{"compound": "In4NAs3", "space_group": "P3m1", "system": "at 3 GPa", "method": "r²SCAN", "lattice parameter a [Å]": 4.064, "cell length c [Å]": 13.43, "calculated density [g/cm^3]": 6.035, "mean NN distance [Å]": 2.431, "shortest center-to-vertex distance in the In coordination polyhedron [Å]": 2.150, "maximum first-shell bond length around indium [Å]": 2.611}
{"compound": "Cu2Ga2STe3", "space_group": "C2", "method": "PBEsol", "average volume per atom [Å³ per atom]": 24.4}
{"compound": "GeNb3C3Sn", "space_group": "Pmm2", "system": "+1.5% biaxial strain in the (001) plane, other dimensions held", "method": "r²SCAN+rVV10", "lowest Γ-point phonon frequency excluding acoustic modes (imaginary reported as negative) [cm^-1]": 45.76}
{"compound": "Li2ZnSnSTe3", "space_group": "Cm", "method": "PBEsol", "average volume per atom [Å³ per atom]": 27.5}
{"compound": "Nb4B2SnTe", "space_group": "P-6m2", "system": "+2.4% uniaxial strain along [11-20]", "method": "MACE-MPA-0 (machine-learned potential)", "remark": "without LO-TO splitting", "highest Γ-point phonon frequency [cm^-1]": 471}
{"compound": "Ca4PbTe5", "space_group": "I4/mmm", "method": "HSE06", "heat of formation [eV/atom]": -1.57}
{"compound": "CdPb4SSe4", "space_group": "I-4m2", "method": "r²SCAN", "heat of formation [eV/atom]": -0.49}
{"compound": "zinc tin phosphide", "space_group": "R3m", "method": "PET-MAD-S 1.6 (machine-learned potential)", "remark": "without LO-TO splitting", "highest Γ-point phonon frequency [cm^-1]": 337}
{"compound": "SiGe", "space_group": "P-3m1", "method": "LAK", "energy difference ΔE with respect to the zincblende phase [meV/atom]": 6.45}
{"compound": "trinickel boride", "space_group": "R-3c", "system": "on the lattice of Ni3C", "method": "HSE06", "calculated band gap [eV]": 0.00, "experiment": "unstrained Ni3B (Pnma): band gap = 0 eV (a metal, no gap)"}
{"compound": "HfPt2Ge3", "space_group": "Pm", "method": "PET-OMat-S (machine-learned potential)", "remark": "doubtful: it relaxed to a cell whose proportions differ from the given one's by over 8%", "bulk modulus K [GPa]": 101}
{"compound": "SrRh2B2N", "space_group": "I4/mmm", "system": "at 2.5 GPa", "method": "r²SCAN", "lowest Γ-point phonon frequency excluding acoustic modes (imaginary reported as negative) [cm^-1]": 129.9}